Formula	Space group	System	measured	Method	Remark	Result
Mg4GeSe5	#87	-	-	DFT-LDA	-	volume 20.1 Å³/atom
Sc2SeTe	#166	-	-	r²SCAN	-	density of electronic states g(E) within roughly 0.2 eV on either side of the Fermi level 0.560 states/eV per atom; average Fermi velocity 3.291 10⁵ m/s; direction-averaged Drude plasma frequency 2.987 eV; in-plane Drude plasma frequency 3.447 eV; intraband plasma frequency ωp (E ∥ c) 1.733 eV; direction-averaged resistivity scaling figure of merit (ρ0λ) 22.24 10⁻¹⁶ Ω m²
SrGaAlTe4	P4/nbm	-	-	r2SCAN+D3(BJ)	doubtful	static dielectric constant ε0 11.4
NiAs-type BaO	#194	-	-	r²SCAN	-	volume 20.5 Å³/atom
brannerite-type CuV2O6	#12	-	-	r²SCAN	-	lattice parameter b 3.502 angstrom; Cu-site bond length averaged over the 6 nearest neighbours 2.101 angstrom
Pb2Ag2SeTeF2	#99	-	-	GGA-PBEsol	-	enthalpy of formation -0.99 eV atom⁻¹
Ba2TaSnO6	#225	-	-	GGA-PBEsol	-	minimum optical phonon frequency ω_min at the Γ point (imaginary modes negative) -109.1 cm-1
chalcopyrite ZnSiN2	-	+1% biaxial strain in the (110) plane	-	HISS	-	theoretical Eg^dir 5.510 eV; E_strained − E_unstrained 3.034 meV per atom; half-trace of the in-plane stress tensor (compression negative) 4.771 GPa
In4AlPAs4	R3m	-3% uniaxial strain along [11-20]	-	r²SCAN	without LO-TO splitting	top zone-centre optical mode 365 cm-1
chalcopyrite MgSiP2	I-42d	-	-	GGA-PBEsol	without LO-TO splitting	top zone-centre optical mode 480 cm-1
CdI2-type HfSe2	-	-0.8% uniaxial strain along [1-100]	-	r2SCAN+D3(BJ)	-	volume 25.1 Å³/atom
Na2ZnSnSe4	I-42m	-	-	GGA-PBEsol	-	enthalpy of formation -0.68 eV atom⁻¹
LaCu2Ga3	#191	-1.6% biaxial strain in the (10-10) plane	-	HSE	-	theoretical electronic band gap 0.00 eV
Ni2CuGa	#139	-	-	HSE	-	theoretical electronic band gap 0.00 eV
YCo2Ge2	I4/mmm	-	-	HSE	-	minimum optical phonon frequency ω_min at the Γ point (imaginary modes negative) 146.3 cm-1
ZrVBi	#139	on the lattice of ZrVSb	-	HSE	-	density of electronic states g(E) within roughly 0.2 eV on either side of the Fermi level 0.437 states/eV per atom
Ga3BN2P2	#115	-	-	PET-OMAD-S (machine-learned potential)	-	shear modulus (VRH average) 77.46 GPa; VRH Young's modulus 196.1 GPa; single-crystal elastic constant C11 232.8 GPa; single-crystal elastic constant C12 72.50 GPa; single-crystal elastic constant C13 106.6 GPa; single-crystal elastic constant C33 220.8 GPa
Cs2MoOBr5	#107	+3% biaxial strain in the (001) plane, other dimensions held	-	PBEsol+U	-	highest spin magnetic moment among all atomic sites 0.970 μ_B
LaRh2B2O	I4/mmm	-	-	HSE	without LO-TO splitting	top zone-centre optical mode 636 cm-1
PbHg2ZnTe3S	#25	-	-	PBE0	-	enthalpy of mixing ΔH_mix from the Pmm2 end members PbHg2ZnTe4 and PbHg2ZnS4 10.99 meV per atom
MgIn2PbCl6	#146	-	-	r²SCAN	-	enthalpy of formation -1.42 eV atom⁻¹
Cd3SSeTe	Imm2	on the lattice of Hg3SSeTe	-	LAK	-	theoretical Eg^dir 1.147 eV
ScGaO3	#194	-	-	HSE	-	theoretical electronic band gap 4.70 eV
La2AlCd	#123	on the lattice of La2InCd	-	HSE	-	minimum optical phonon frequency ω_min at the Γ point (imaginary modes negative) 71.12 cm-1
PbMn2O6	P-31m	-	-	PBEsol+DMFT	not the ground state	largest long-lived d-shell local moment in the paramagnetic state 2.887 μ_B; instantaneous d-shell moment (maximum over sites) 3.099 μ_B
cyclohexaselenium (Se)	-	at 4 GPa	-	PET-MAD-S 1.6+D3(BJ) (machine-learned potential)	-	minimum optical phonon frequency ω_min at the Γ point (imaginary modes negative) 86.45 cm-1
YBiO2I2	#99	-	-	optB88-vdW	-	enthalpy of formation -2.25 eV atom⁻¹
CsK2InCl4	#10	-	-	r2SCAN+rVV10	-	enthalpy of formation -1.93 eV atom⁻¹
Ga6ScAlO12	#148	-	-	r2SCAN+D3(BJ)-ATM	-	hole effective mass (harmonic mean over directions) 2.315 mₑ; maximum phonon frequency at Γ (simulation cell) 744.6 cm-1; enthalpy of mixing ΔH_mix from the R-3 end members Ga3ScO6 and Ga3AlO6 -8.836 meV per atom
YAgOSe	#129	on the lattice of LaAgOSe	-	HSE	-	theoretical electronic band gap 1.67 eV
zinc blende AlP	-	+3.6% uniaxial strain along [111], other dimensions held	unstrained AlP (F-43m): smallest direct gap = 3.6 eV (298 K, at zone centre)	HSE	-	theoretical Eg^dir 3.639 eV
IrCu3Ag2	#164	-	-	MACE-MPA-0 (machine-learned potential)	-	volume 14.5 Å³/atom